Simulation summary

LiGeBiSe3 (space group Cm) by DFT-r2SCAN → energy per atom referenced to the P3m1-ordered phase with 33% unlike pairs 9.779 meV atom⁻¹